harmonic transition-state theory on RPBE//rev-vdW-DF2 run on the reaction CHCHCHCHCH* → CHCHCCHCH* + H* on Ni-terminated δ-Ni2Si(100) (axes b < a < c) finished: lg(k_fwd/s⁻¹) at 200 °C = 5.5, lg(k_fwd/s⁻¹) at 300 °C = 6.8, lg(k_fwd/s⁻¹) at 400 °C = 7.8, log10(k_rev/s⁻¹) at 300 °C, per site at unit coverages = 5.5
CCSD(T)//ωB97X-D3(BJ) run on gaseous SF4Cl, name: chlorotetrafluorosulfur (remark: not checked against measurements) finished: vertical ionization energy = 10.83 eV, vertical electron affinity EA_v = 3.07 eV, E(neutral) − E(anion) at the anion's equilibrium geometry = 4.91 eV
r2SCAN ΔSCF on r2SCAN+rVV10 geometries run on bare (100) face of TiN, C atom (bonded to 3 H and C; one of 2 alike) of intact adsorbed 3-hexyne, adsorption density 0.86 nm⁻² (remark: its lab check passed, but had no case like this; a bond of the surface opens; the hole is probably overscreened in this small cell) finished: E_B(C 1s) (E_F = 0, calibrated to one experimental line) = 285.75 eV
PBEsol run on ZrO2:Al (monoclinic P21/c, Al = 6.25% of cations, compensating V_O = 1.56% of O sites, adjacent cation planes ⊥ polar-phase b filled sequentially with Al), fully relaxed Zr30Al2O63 supercell (remark: not checked against measurements) finished: shortest pseudocubic lattice parameter = 5.113 Å, intermediate pseudocubic lattice constant = 5.176 Å, maximum pseudocubic lattice parameter = 5.303 Å
r2SCAN-D4/SMD//B3LYP-D4 run on oxidation of the Si–Ge bond in the SiGe cluster model SiH(OH)2-GeH3 by HO2⁻ in water, stepwise oxidation mechanism, 3 additional explicit waters, etchant concentration 1 mol/L (remark: this method missed its lab check) finished: complexation free energy at 25 °C (reactant complex minus separated reactants) = -19.9 kJ/mol, G(TS1) − G(separated reactants) for Si–O formation at 25 °C = 12.1 kJ/mol, free energy of the adduct intermediate relative to the isolated reactants at 25 °C = -10.7 kJ/mol, ΔG‡ of TS2 measured from the separated reactants at 25 °C (Ge–O formation with Si–Ge and O–O scission and H transfer) = -22.3 kJ/mol, Gibbs energy ΔG of the post-reactive complex relative to the reactants at infinite separation (25 °C) = -478.2 kJ/mol
RPBE//r2SCAN+rVV10 run on hydrogen-terminated Si(001)-2×1 surface, in-plane strain −1.5% (positive = tensile), reaction BH3(g) + H* → BH2* + H2(g) (exchange with a surface group; the two bonds swap partners) at a surface Si atom, 2.29 nm² supercell (remark: not checked against measurements) finished: precursor-state adsorption energy before reaction (negative = bound) = -0.46 eV, reaction energy ΔE, separated reactants → separated products = 0.17 eV, energy of reaction from isolated reactants to adsorbed products, before any product desorbs = 0.17 eV, E_des (product) = -0.01 eV
r2SCAN+SOC + Boltzmann transport with a constant relaxation time run on monoclinic Rh3Te4 in C2/m, monoclinic, relaxed using the r2SCAN functional, b the shortest axis and a the longest (remark: the same calculation in r2SCAN missed its lab check on Hall coefficients for a constant mean free path; a component's sign depends on the scattering that is assumed) finished: ordinary R_H at 295 K (low-field limit, directional average, negative if electron-like) = 2.19 ×10⁻¹⁰ m³/C
r2SCAN run on N vacancy with added O near the interface of pseudomorphic Al0.25Ga0.75N on GaN(0001), 1.6 Å into the GaN from its (0001) gallium-face interface with Al0.25Ga0.75N (interface 1) (remark: one site in one model; shallow levels aren't counted) finished: thermodynamically stable charge state for all Fermi levels in the GaN gap = 1 e
optB88-vdW//rev-vdW-DF2 run on SiCl4 adsorbed on the NiSi (010) facet terminated by nickel and silicon (b axis shortest, c axis longest) (remark: the same calculation in rev-vdW-DF2 missed its lab check on binding energies) finished: adsorption Gibbs free energy ΔG_ads(T, p) at T = 200 °C and p = 10 Pa, harmonic approximation = 0.67 eV, adsorption Gibbs free energy ΔG_ads(T, p) at T = 300 °C and p = 10 Pa, harmonic approximation = 0.90 eV, adsorption Gibbs free energy ΔG_ads(T, p) at T = 400 °C and p = 10 Pa, harmonic approximation = 1.12 eV
LAK run on B2 ScRu (remark: not checked against measurements) finished: ρ₀λ product (constant mean free path approximation) = 6.71 ×10⁻¹⁶ Ω m²
optB88-vdW//rev-vdW-DF2 run on CH2CO adsorbate on Cu(111) (remark: the same calculation in rev-vdW-DF2 missed its lab check on binding energies) finished: adsorption Gibbs free energy ΔG_ads(T, p) at T = 200 °C and p = 10 Pa, harmonic approximation = 0.72 eV, adsorption Gibbs free energy ΔG_ads(T, p) at T = 300 °C and p = 10 Pa, harmonic approximation = 0.94 eV, adsorption Gibbs free energy ΔG_ads(T, p) at T = 400 °C and p = 10 Pa, harmonic approximation = 1.16 eV
rev-vdW-DF2 run on H2 adsorbed on bare Co(0001), coverage 1.19 per nm², reacted: split into 2 × H (on Co), 1 H-H bond opened (remark: the same calculation in r2SCAN+rVV10 missed its lab check; other products may be lower) finished: reaction energy for chemisorption from the gas, with reaction at the surface (negative = exothermic) = -0.74 eV
r2SCAN+rVV10 run on clean W(110), reaction MoCl5 → MoCl4* + Cl* at a full inhibitor layer of CF3COOH (bound by CF3COOH → C2OF3* + O* + ½ H2; 3.4 per nm²), surface cell area 1.48 nm² (remark: not checked against measurements) finished: ΔE_rxn (separated reactants → adsorbed products) = -1.42 eV
r2SCAN+rVV10 with HSE06 band edges run on orthorhombic Sb2Se3 in Pnma, Y on Sb's site, on the 4c site with 6 Se neighbours at a mean 2.95 Å, with the pure elements as reservoirs (remark: not checked against measurements) finished: defect formation energy E^f for a mid-gap Fermi level = -4.51 eV, preferred defect charge q with the electron chemical potential at mid-gap = 0.00 e
harmonic transition-state theory on optB88-vdW//rev-vdW-DF2 run on the reaction IrF* → Ir* + F* on Ir(211) precovered with 16.4 B per nm², 1.09 nm² cell (remark: the same calculation in rev-vdW-DF2 missed its lab check on clean surfaces' barriers; the surface itself rearranges; an adsorbed state may be short-lived; the saddle has no imaginary mode on a rigid slab) finished: log10(k_rev/s⁻¹) at 300 °C, per site at unit coverages = 0.0
transition-state theory on optB88-vdW//r2SCAN+rVV10 run on methylated amorphous SiO2 (a model of SiOCH), with 2.8 Si-CH3 and 1.4 OH per nm², bis(cyclopentadienyl)dihydridomolybdenum adsorbed, 1.45 nm² cell, gas at 10 Pa (remark: not checked against measurements; one patch of a glass that a learned potential made; the slab may have a lower form) finished: common logarithm of the fraction of sites occupied by the intact molecule at equilibrium at 250 °C, disregarding reactions = -4.1